Computed values

r²SCAN shifted to the HSE06 gap run on BaB2O3(OH)2 (P2/c, monoclinic) finished: photon energy hν at the 1 per micron onset of direct absorption = 7.64 eV, calculated absorption edge offset above E_g = 0.94 eV, photon energy hν at the 10 per micron onset of direct absorption = 8.23 eV, α at 589 nm (direct transitions only) = 0.00 per μm, photovoltaic efficiency limit of a 0.5 μm film from direct optical transitions = 0.0 %
r²SCAN shifted to the HSE06 gap run on alpha-Ba2ZrF8 finished: photon energy hν at the 1 per micron onset of direct absorption = 8.54 eV, calculated absorption edge offset above E_g = 0.07 eV, photon energy hν at the 10 per micron onset of direct absorption = 9.21 eV, α at 589 nm (direct transitions only) = 0.00 per μm, photovoltaic efficiency limit of a 0.5 μm film from direct optical transitions = 0.0 %
r²SCAN shifted to the HSE06 gap run on Tl2NpO2F4 (C2/m, monoclinic) finished: photon energy hν at the 1 per micron onset of direct absorption = 4.00 eV, calculated absorption edge offset above E_g = 0.10 eV, photon energy hν at the 10 per micron onset of direct absorption = 5.89 eV, α at 589 nm (direct transitions only) = 0.00 per μm, photovoltaic efficiency limit of a 0.5 μm film from direct optical transitions = 0.0 %
r²SCAN shifted to the HSE06 gap run on NaLi(NO3)2 (C2/c, monoclinic) finished: photon energy hν at the 1 per micron onset of direct absorption = 5.61 eV, calculated absorption edge offset above E_g = 0.60 eV, photon energy hν at the 10 per micron onset of direct absorption = 6.20 eV, α at 589 nm (direct transitions only) = 0.00 per μm, photovoltaic efficiency limit of a 0.5 μm film from direct optical transitions = 0.0 %
r²SCAN+U shifted to the HSE06 gap run on CuMnTe4O10 (P42/nbc) finished: photon energy hν at the 1 per micron onset of direct absorption = 3.37 eV, calculated absorption edge offset above E_g = 0.04 eV, photon energy hν at the 10 per micron onset of direct absorption = 3.92 eV, α at 589 nm (direct transitions only) = 0.00 per μm, photovoltaic efficiency limit of a 0.5 μm film from direct optical transitions = 1.5 %
r²SCAN shifted to the HSE06 gap run on Na2NbOF5 (Cm, monoclinic) finished: photon energy hν at the 1 per micron onset of direct absorption = 6.37 eV, calculated absorption edge offset above E_g = 0.06 eV, photon energy hν at the 10 per micron onset of direct absorption = 7.40 eV, α at 589 nm (direct transitions only) = 0.00 per μm, photovoltaic efficiency limit of a 0.5 μm film from direct optical transitions = 0.0 %
r²SCAN shifted to the HSE06 gap run on KGdGe2O6 (C2/c, monoclinic) finished: photon energy hν at the 1 per micron onset of direct absorption = 5.72 eV, calculated absorption edge offset above E_g = 0.33 eV, photon energy hν at the 10 per micron onset of direct absorption = 6.49 eV, α at 589 nm (direct transitions only) = 0.00 per μm, photovoltaic efficiency limit of a 0.5 μm film from direct optical transitions = 0.0 %
r²SCAN+rVV10 shifted to the HSE06 gap run on Pb4I3Br5 (P3m1, trigonal) finished: photon energy hν at the 1 per micron onset of direct absorption = 3.49 eV, calculated absorption edge offset above E_g = 0.48 eV, photon energy hν at the 10 per micron onset of direct absorption = 3.94 eV, α at 589 nm (direct transitions only) = 0.00 per μm, photovoltaic efficiency limit of a 0.5 μm film from direct optical transitions = 1.7 %
r²SCAN shifted to the HSE06 gap run on GdCm(PO4)2 (I-4m2) finished: photon energy hν at the 1 per micron onset of direct absorption = 7.32 eV, calculated absorption edge offset above E_g = 0.30 eV, photon energy hν at the 10 per micron onset of direct absorption = 8.71 eV, α at 589 nm (direct transitions only) = 0.00 per μm, photovoltaic efficiency limit of a 0.5 μm film from direct optical transitions = 0.0 %
r²SCAN+rVV10 shifted to the HSE06 gap run on KCeCl5 (C2/c, monoclinic) finished: photon energy hν at the 1 per micron onset of direct absorption = 2.96 eV, calculated absorption edge offset above E_g = 0.07 eV, photon energy hν at the 10 per micron onset of direct absorption = 3.22 eV, α at 589 nm (direct transitions only) = 0.00 per μm, photovoltaic efficiency limit of a 0.5 μm film from direct optical transitions = 5.0 %
r²SCAN+rVV10 shifted to the HSE06 gap run on C9H11NO4S (P21, monoclinic) finished: photon energy hν at the 1 per micron onset of direct absorption = 5.26 eV, calculated absorption edge offset above E_g = 0.10 eV, photon energy hν at the 10 per micron onset of direct absorption = 5.28 eV, α at 589 nm (direct transitions only) = 0.00 per μm, photovoltaic efficiency limit of a 0.5 μm film from direct optical transitions = 0.0 %
r²SCAN+rVV10 shifted to the HSE06 gap run on CdB12H12 (Cc, monoclinic) finished: photon energy hν at the 1 per micron onset of direct absorption = 4.79 eV, calculated absorption edge offset above E_g = 0.16 eV, photon energy hν at the 10 per micron onset of direct absorption = 5.07 eV, α at 589 nm (direct transitions only) = 0.00 per μm, photovoltaic efficiency limit of a 0.5 μm film from direct optical transitions = 0.0 %
r²SCAN+rVV10 shifted to the HSE06 gap run on NaZn2(SO3)2(OH)·H2O (P-1, triclinic) finished: photon energy hν at the 1 per micron onset of direct absorption = 6.35 eV, calculated absorption edge offset above E_g = 0.13 eV, photon energy hν at the 10 per micron onset of direct absorption = 6.62 eV, α at 589 nm (direct transitions only) = 0.00 per μm, photovoltaic efficiency limit of a 0.5 μm film from direct optical transitions = 0.0 %
r²SCAN shifted to the HSE06 gap run on LaAlS3 (Pna21, orthorhombic) finished: photon energy hν at the 1 per micron onset of direct absorption = 3.79 eV, calculated absorption edge offset above E_g = 0.35 eV, photon energy hν at the 10 per micron onset of direct absorption = 4.10 eV, α at 589 nm (direct transitions only) = 0.00 per μm, photovoltaic efficiency limit of a 0.5 μm film from direct optical transitions = 0.6 %
r²SCAN shifted to the HSE06 gap run on Sr2Bi2O5 (Pnma, orthorhombic) finished: photon energy hν at the 1 per micron onset of direct absorption = 3.36 eV, calculated absorption edge offset above E_g = 0.16 eV, photon energy hν at the 10 per micron onset of direct absorption = 3.45 eV, α at 589 nm (direct transitions only) = 0.00 per μm, photovoltaic efficiency limit of a 0.5 μm film from direct optical transitions = 1.9 %
r²SCAN+U shifted to the HSE06 gap run on BaFeH2P3O11 (P1, triclinic) finished: photon energy hν at the 1 per micron onset of direct absorption = 3.96 eV, calculated absorption edge offset above E_g = 0.01 eV, photon energy hν at the 10 per micron onset of direct absorption = 4.35 eV, α at 589 nm (direct transitions only) = 0.00 per μm, photovoltaic efficiency limit of a 0.5 μm film from direct optical transitions = 0.0 %
r²SCAN shifted to the HSE06 gap run on Ag2Cd3(P2O7)2 (P-1, triclinic) finished: photon energy hν at the 1 per micron onset of direct absorption = 4.89 eV, calculated absorption edge offset above E_g = 1.19 eV, photon energy hν at the 10 per micron onset of direct absorption = 6.57 eV, α at 589 nm (direct transitions only) = 0.00 per μm, photovoltaic efficiency limit of a 0.5 μm film from direct optical transitions = 0.0 %
r²SCAN+U shifted to the HSE06 gap run on V2OF5 (P1, triclinic) finished: photon energy hν at the 1 per micron onset of direct absorption = 2.95 eV, calculated absorption edge offset above E_g = 0.16 eV, photon energy hν at the 10 per micron onset of direct absorption = 3.11 eV, α at 589 nm (direct transitions only) = 0.00 per μm, photovoltaic efficiency limit of a 0.5 μm film from direct optical transitions = 5.1 %
r²SCAN+rVV10 shifted to the HSE06 gap run on CsSmCdSe3 (Cmcm, orthorhombic) (remark: 4f levels left out) finished: photon energy hν at the 1 per micron onset of direct absorption = 3.14 eV, calculated absorption edge offset above E_g = 0.10 eV, photon energy hν at the 10 per micron onset of direct absorption = 3.48 eV, α at 589 nm (direct transitions only) = 0.00 per μm, photovoltaic efficiency limit of a 0.5 μm film from direct optical transitions = 3.2 %
r²SCAN shifted to the HSE06 gap run on Tl2TcClF5 (I4mm, tetragonal) finished: photon energy hν at the 1 per micron onset of direct absorption = 3.94 eV, calculated absorption edge offset above E_g = 0.07 eV, photon energy hν at the 10 per micron onset of direct absorption = 5.07 eV, α at 589 nm (direct transitions only) = 0.00 per μm, photovoltaic efficiency limit of a 0.5 μm film from direct optical transitions = 0.0 %
r²SCAN shifted to the HSE06 gap run on PbTa4O11 (R32, rhombohedral) finished: photon energy hν at the 1 per micron onset of direct absorption = 4.59 eV, calculated absorption edge offset above E_g = 0.04 eV, photon energy hν at the 10 per micron onset of direct absorption = 4.86 eV, α at 589 nm (direct transitions only) = 0.00 per μm, photovoltaic efficiency limit of a 0.5 μm film from direct optical transitions = 0.0 %
r²SCAN shifted to the HSE06 gap run on LiErSeS (R3m) (remark: 4f levels left out) finished: photon energy hν at the 1 per micron onset of direct absorption = 3.81 eV, calculated absorption edge offset above E_g = 1.16 eV, photon energy hν at the 10 per micron onset of direct absorption = 3.85 eV, α at 589 nm (direct transitions only) = 0.00 per μm, photovoltaic efficiency limit of a 0.5 μm film from direct optical transitions = 0.1 %
r²SCAN shifted to the HSE06 gap run on NaBa2Al2H11 (I4/mmm, tetragonal) finished: photon energy hν at the 1 per micron onset of direct absorption = 3.89 eV, calculated absorption edge offset above E_g = 0.39 eV, photon energy hν at the 10 per micron onset of direct absorption = 4.86 eV, α at 589 nm (direct transitions only) = 0.00 per μm, photovoltaic efficiency limit of a 0.5 μm film from direct optical transitions = 0.1 %
r²SCAN shifted to the HSE06 gap run on Ba2CuWO6 (C2/m, monoclinic) finished: photon energy hν at the 1 per micron onset of direct absorption = 3.56 eV, calculated absorption edge offset above E_g = 0.03 eV, photon energy hν at the 10 per micron onset of direct absorption = 4.09 eV, α at 589 nm (direct transitions only) = 0.00 per μm, photovoltaic efficiency limit of a 0.5 μm film from direct optical transitions = 0.7 %
r²SCAN+rVV10 shifted to the HSE06 gap run on RuC4O4 (ruthenium tetracarbonyl) (Ibam, orthorhombic) finished: photon energy hν at the 1 per micron onset of direct absorption = 3.46 eV, calculated absorption edge offset above E_g = 0.35 eV, photon energy hν at the 10 per micron onset of direct absorption = 3.49 eV, α at 589 nm (direct transitions only) = 0.00 per μm, photovoltaic efficiency limit of a 0.5 μm film from direct optical transitions = 1.4 %
r²SCAN+rVV10 shifted to the HSE06 gap run on C2H6CdCl2N10 (P21/c, monoclinic) finished: photon energy hν at the 1 per micron onset of direct absorption = 5.44 eV, calculated absorption edge offset above E_g = 0.08 eV, photon energy hν at the 10 per micron onset of direct absorption = 5.46 eV, α at 589 nm (direct transitions only) = 0.00 per μm, photovoltaic efficiency limit of a 0.5 μm film from direct optical transitions = 0.0 %
r²SCAN shifted to the HSE06 gap run on Cd3SnS2F6 (C2/m, monoclinic) finished: photon energy hν at the 1 per micron onset of direct absorption = 3.32 eV, calculated absorption edge offset above E_g = 0.31 eV, photon energy hν at the 10 per micron onset of direct absorption = 4.55 eV, α at 589 nm (direct transitions only) = 0.00 per μm, photovoltaic efficiency limit of a 0.5 μm film from direct optical transitions = 2.0 %
r²SCAN shifted to the HSE06 gap run on BaNd2In2O7 (P42/mnm, tetragonal) (remark: 4f levels left out) finished: photon energy hν at the 1 per micron onset of direct absorption = 4.59 eV, calculated absorption edge offset above E_g = 0.56 eV, photon energy hν at the 10 per micron onset of direct absorption = 5.27 eV, α at 589 nm (direct transitions only) = 0.00 per μm, photovoltaic efficiency limit of a 0.5 μm film from direct optical transitions = 0.0 %
r²SCAN shifted to the HSE06 gap run on LiScCr2O8 (I-4m2, tetragonal) finished: photon energy hν at the 1 per micron onset of direct absorption = 3.36 eV, calculated absorption edge offset above E_g = 0.23 eV, photon energy hν at the 10 per micron onset of direct absorption = 3.91 eV, α at 589 nm (direct transitions only) = 0.00 per μm, photovoltaic efficiency limit of a 0.5 μm film from direct optical transitions = 1.8 %
r²SCAN+rVV10 shifted to the HSE06 gap run on C2H6S2 (P21/c, monoclinic) finished: photon energy hν at the 1 per micron onset of direct absorption = 5.08 eV, calculated absorption edge offset above E_g = 0.20 eV, photon energy hν at the 10 per micron onset of direct absorption = 5.34 eV, α at 589 nm (direct transitions only) = 0.00 per μm, photovoltaic efficiency limit of a 0.5 μm film from direct optical transitions = 0.0 %
r²SCAN shifted to the HSE06 gap run on Ag7Zr6F31 (R-3) finished: photon energy hν at the 1 per micron onset of direct absorption = 5.42 eV, calculated absorption edge offset above E_g = 0.55 eV, photon energy hν at the 10 per micron onset of direct absorption = 6.90 eV, α at 589 nm (direct transitions only) = 0.00 per μm, photovoltaic efficiency limit of a 0.5 μm film from direct optical transitions = 0.0 %
r²SCAN+rVV10 shifted to the HSE06 gap run on C15H11NS (Cmc21, orthorhombic) finished: photon energy hν at the 1 per micron onset of direct absorption = 3.61 eV, calculated absorption edge offset above E_g = 0.33 eV, photon energy hν at the 10 per micron onset of direct absorption = 3.69 eV, α at 589 nm (direct transitions only) = 0.00 per μm, photovoltaic efficiency limit of a 0.5 μm film from direct optical transitions = 0.9 %